Relaxed structures from a DFT study of B at the Σ17 (530)[001] symmetric tilt grain boundary in bcc W

They can include metastable forms and reference structures, such as a clean host or a free molecule. Learned potentials proposed many of the starting structures, and made any amorphous part.

A bicrystal and its third vector (W144), relaxed in r2SCAN:
144
Lattice="9.507 0 0 4.7535 9.2391 0 0 0 26.6673" pbc="T T T"
W 2.265 0.265 0.545
W 5.434 0.265 0.545
W 8.603 0.265 0.545
W 3.811 2.502 0.741
W 6.98 2.502 0.741
W 10.149 2.502 0.741
W 4.997 4.759 1.617
W 8.166 4.759 1.617
W 11.335 4.759 1.617
W 6.639 6.93 1.965
W 9.808 6.93 1.965
W 12.977 6.93 1.965
W 5.224 9.091 2.653
W 8.393 9.091 2.653
W 11.562 9.091 2.653
W 2.03 2.053 3.099
W 5.199 2.053 3.099
W 8.368 2.053 3.099
W 3.537 4.196 3.696
W 6.706 4.196 3.696
W 9.875 4.196 3.696
W 5.129 6.397 4.222
W 8.298 6.397 4.222
W 11.467 6.397 4.222
W 6.742 8.56 4.775
W 9.911 8.56 4.775
W 13.08 8.56 4.775
W 3.573 1.5 5.304
W 6.742 1.5 5.304
W 9.911 1.5 5.304
W 1.975 3.666 5.861
W 5.144 3.666 5.861
W 8.313 3.666 5.861
W 3.559 5.844 6.379
W 6.728 5.844 6.379
W 9.897 5.844 6.379
W 5.156 8.014 6.954
W 8.325 8.014 6.954
W 11.494 8.014 6.954
W 1.987 0.954 7.473
W 5.156 0.954 7.473
W 8.325 0.954 7.473
W 3.557 3.12 8.03
W 6.726 3.12 8.03
W 9.895 3.12 8.03
W 5.142 5.299 8.559
W 8.311 5.299 8.559
W 11.48 5.299 8.559
W 6.754 7.462 9.111
W 9.923 7.462 9.111
W 13.092 7.462 9.111
W 0.424 0.424 9.638
W 3.593 0.424 9.638
W 6.762 0.424 9.638
W 1.931 2.566 10.234
W 5.1 2.566 10.234
W 8.269 2.566 10.234
W 3.491 4.768 10.68
W 6.66 4.768 10.68
W 9.829 4.768 10.68
W 5.245 6.929 11.369
W 8.414 6.929 11.369
W 11.583 6.929 11.369
W 6.887 9.1 11.716
W 10.056 9.1 11.716
W 13.225 9.1 11.716
W 3.319 2.118 12.592
W 6.488 2.118 12.592
W 9.657 2.118 12.592
W 4.866 4.355 12.788
W 8.035 4.355 12.788
W 11.204 4.355 12.788
W 5.658 8.974 13.879
W 8.827 8.974 13.879
W 11.996 8.974 13.879
W 4.111 6.737 14.075
W 7.28 6.737 14.075
W 10.449 6.737 14.075
W 2.926 4.48 14.951
W 6.095 4.48 14.951
W 9.264 4.48 14.951
W 1.284 2.309 15.299
W 4.453 2.309 15.299
W 7.622 2.309 15.299
W 2.698 0.148 15.987
W 5.867 0.148 15.987
W 9.036 0.148 15.987
W 5.892 7.186 16.433
W 9.061 7.186 16.433
W 12.23 7.186 16.433
W 4.386 5.043 17.029
W 7.555 5.043 17.029
W 10.724 5.043 17.029
W 2.793 2.842 17.556
W 5.962 2.842 17.556
W 9.131 2.842 17.556
W 1.181 0.68 18.108
W 4.35 0.68 18.108
W 7.519 0.68 18.108
W 4.349 7.739 18.637
W 7.518 7.739 18.637
W 10.687 7.739 18.637
W 5.948 5.573 19.195
W 9.117 5.573 19.195
W 12.286 5.573 19.195
W 4.363 3.395 19.713
W 7.532 3.395 19.713
W 10.701 3.395 19.713
W 2.767 1.225 20.288
W 5.936 1.225 20.288
W 9.105 1.225 20.288
W 5.936 8.285 20.806
W 9.105 8.285 20.806
W 12.274 8.285 20.806
W 4.365 6.119 21.363
W 7.534 6.119 21.363
W 10.703 6.119 21.363
W 2.78 3.94 21.892
W 5.949 3.94 21.892
W 9.118 3.94 21.892
W 1.168 1.777 22.445
W 4.337 1.777 22.445
W 7.506 1.777 22.445
W 7.498 8.815 22.971
W 10.667 8.815 22.971
W 13.836 8.815 22.971
W 5.991 6.673 23.568
W 9.16 6.673 23.568
W 12.329 6.673 23.568
W 4.432 4.471 24.014
W 7.601 4.471 24.014
W 10.77 4.471 24.014
W 2.677 2.311 24.702
W 5.846 2.311 24.702
W 9.015 2.311 24.702
W 1.035 0.139 25.05
W 4.204 0.139 25.05
W 7.373 0.139 25.05
W 4.603 7.121 25.926
W 7.772 7.121 25.926
W 10.941 7.121 25.926
W 3.057 4.885 26.122
W 6.226 4.885 26.122
W 9.395 4.885 26.122

A bicrystal and its third vector (W48), relaxed in r2SCAN:
{"group": "P2_1/c", "cell": {"a": 3.169, "b": 26.67, "c": 9.374, "beta": 99.73}, "sites": [["W", "4e", 0.0464, 0.5511, 0.0875], ["W", "4e", 0.066, 0.722, 0.979], ["W", "4e", 0.111, 0.1114, 0.7043], ["W", "4e", 0.1568, 0.6505, 0.266], ["W", "4e", 0.193, 0.0108, 0.8826], ["W", "4e", 0.2726, 0.5917, 0.5576], ["W", "4e", 0.2799, 0.1763, 0.0002], ["W", "4e", 0.299, 0.2295, 0.279], ["W", "4e", 0.3194, 0.6894, 0.7348], ["W", "4e", 0.3357, 0.0709, 0.1766], ["W", "4e", 0.4247, 0.5302, 0.8532], ["W", "4e", 0.4702, 0.1338, 0.4724]]}
